Compound & System & Method & Average anion displacement during polarization switching, measured against the cations [Å] & Anion effective charge Z_eff averaged over its displacement [e] \\
\hline
polar orthorhombic (Pca21) ZrO2 with C on 3.12% of the cation sites & stress-free, one quasi-random Zr31CO64 cell, uniform polarization reversal with oxygen crossing the cation planes, through Pbcm & r²SCAN+rVV10 & 0.724 & -2.02 \\
lutetium-doped wurtzite AlN (33.3% of cation sites) & (0001) film, +3% biaxial strain, Al₃₂Lu₁₆N₄₈ SQS cell, homogeneous polarization switching via the h-BN-like structure & r²SCAN+rVV10 & 0.898 & -3.11 \\